{"compound": "Bi3Se4", "space_group": "R-3m", "system": "S substituting for Se (6-fold site), 1 in 16", "method": "r²SCAN+D3(BJ)", "a [Å]": 4.309, "unit-cell edge length c [Å]": 37.81, "⟨d_NN⟩ (dopant site, 6-fold coordination) [Å]": 3.019, "relative variation of the volume per atom [%]": -0.716}
{"compound": "monoclinic Mg4Ca8Sr", "space_group": "C2/m", "method": "DFT (r2SCAN)", "D(E) averaged from about 0.4 eV below to about 0.4 eV above E_F [states/eV per atom]": 0.931}
{"compound": "TaNb2Si2Ge4", "space_group": "P1", "method": "DFT (r2SCAN)", "formation energy from the elements [eV/atom]": -0.34}
{"compound": "orthorhombic copper germanium selenide (Cu2GeSe3)", "space_group": "Cmc21", "system": "(100) surface plane, film thickness 17.5 Å", "method": "r²SCAN+SOC", "remark": "doubtful: it includes the strain energy of another functional's geometry", "surface formation energy [J/m^2]": 0.25}
{"compound": "monoclinic Pt3PdSi4", "space_group": "Pm", "method": "AM05", "remark": "doubtful: it includes the strain energy of another functional's geometry", "alloy formation enthalpy from the Pnma parent compounds PtSi and PdSi [meV/atom]": -6.630}
{"compound": "Ti3GeO8", "space_group": "P2", "system": "neutral Ti vacancy (site 1 of 3), 24-atom cell", "method": "hybrid DFT (HSE06)", "avg. 1NN radial relaxation around the defect (+ outward, − inward) [Å]": 0.147, "max. displacement of host atoms [Å]": 0.338}
{"compound": "tetragonal ordered W0.875Mo0.125", "space_group": "P-4m2", "method": "DFT (PBEsol)", "D(E) averaged from about 0.4 eV below to about 0.4 eV above E_F [states/eV per atom]": 0.469}
{"compound": "Cs2BiF6", "space_group": "P-3m1", "method": "r²SCAN+SOC", "remark": "doubtful: it includes the strain energy of another functional's geometry", "formation energy from the elements [eV/atom]": -2.58}
{"compound": "orthorhombic Ga3Mn2Ti", "space_group": "Cmmm", "method": "DFT (r2SCAN)", "remark": "doubtful", "lowest optical-branch frequency at the BZ center (negative for an imaginary mode) [cm-1]": 142.7}
{"compound": "monoclinic ordered CsFeI0.5Br2.5", "space_group": "Cm", "method": "SevenNet-l3i5 (machine-learned potential)", "V/N [Å³/atom]": 42.4}
{"compound": "tetragonal Mo2NbVO10", "space_group": "P4mm", "system": "neutral H interstitial (H_i), 28 atoms per supercell, pure elements as reference", "method": "DFT (r2SCAN)", "defect formation enthalpy ΔH_f [eV]": 1.46}
{"compound": "tetragonal VTe4", "space_group": "P4/nbm", "system": "2D form, 2 layers thick", "method": "rVV10", "cleaving energy [J/m^2]": 0.40}